First-principles data

crystal & symmetry & case & functional & remark & result \\
\hline
Co2AlBe & No. 225 & - & GGA-PBEsol & - & ΔHf -0.41 eV per atom \\
pyrochroite H2MnO2 & No. 164 & 2D slab, 1 layer & LDA & not the ground state & work function Φ 2.00 eV \\